Calculated properties

| compound | system | theory | remark | log10 of the rate constant from the adsorbed state in s⁻¹ at 250 °C |
|---|---|---|---|---|
| methylated amorphous SiO2 (a model of SiOCH), with 2.8 Si-CH3 and 1.4 OH per nm², carrying the product of Ru(chd)(CO)3 → Ru(chd)(CO)2* + CO | reaction Ru(chd)(CO)2* + H2 → Ru(chd)(CO)(H2)* + CO, 1.45 nm² supercell, gas pressure 10 Pa | transition-state theory on rev-vdW-DF2//r2SCAN+rVV10 | not checked against measurements; an approximate top, which may be no true saddle; an unconfirmed saddle; one patch of a glass that a learned potential made; the slab may have a lower form; with estimated vibrations | -4.5 |